Calculated properties

IrCoGe2 (P21, monoclinic), (100) face, 14.2 Å film by GGA-PBE (remark: doubtful: it includes the strain energy of another functional's geometry) → surface energy 1.32 J/m²
Zr2TiNbN4 (C2/m), (010) surface, 4.7 Å film by r²SCAN → work function 3.12 eV
Sn3ZnO4, sheet by r²SCAN (remark: doubtful) → electron affinity 2.21 eV
SnS2 (Fd-3m, cubic) by HSE06@PBE → theoretical band gap 1.98 eV [lab value: SnS2 (2H): band gap 2.18 eV]
Co6MoSi6 (P6/mmm) by PET-OMat-S (machine-learned potential) → shear modulus (Hill average) 135.5 GPa, Young's modulus (Hill average) 335.6 GPa, elastic constant C11 361.6 GPa, elastic constant C12 99.58 GPa, elastic constant C13 134.4 GPa, elastic constant C33 495.6 GPa
TiPtSTe3 (Pm), Se substituting for Te (site 2 of 3), 1 in 12 by PBE+D3(BJ) → substitution energy -0.05 eV
In4TeSe2S (Pm), sheet, 1 layer by PBE+D3(BJ) → mean distance to the nearest neighbour 2.643 Å, height between the outermost atoms 5.625 Å, lattice constant a 4.066 Å, lattice constant b 7.002 Å
Ga2NP (P3m1, trigonal), (11-20) face, 5.3 Å film by PBE+D3(BJ) → theoretical band gap 1.08 eV
TaSiC2 (P63mc, hexagonal), (11-20) face, 6.4 Å film by GGA-PBEsol → work function 4.03 eV
ordered Hg0.6Zn0.4Se0.2Te0.8 (Cm, monoclinic), neutral interstitial Cu atom, 30-atom cell, from the pure elements by r²SCAN → defect formation energy 1.40 eV
1T-TiSe2 (P-3m1) by r²SCAN+D3(BJ)-ATM → density of states within about 0.4 eV of the Fermi level 0.234 states/eV per atom
InGaSc6N8 (Fmm2) by PET-MAD-S 1.6 (machine-learned potential) → energy of formation -1.62 eV per atom
SnSi3S8 (C2) by r²SCAN (remark: doubtful) → hole mass (harmonic mean over directions) 1.639 m_e
ordered MgGe0.5Si0.5N2 (Pc, monoclinic) by revPBE → theoretical band gap 3.39 eV
Lu (P63/mmc, hexagonal), (10-10) face, 15.2 Å film by SevenNet-l3i5 (machine-learned potential) → surface energy 0.71 J/m²
ordered In0.8Al0.2P0.8Sb0.2 (I-4, tetragonal) by GGA-PBEsol → volume 25.7 Å³ per atom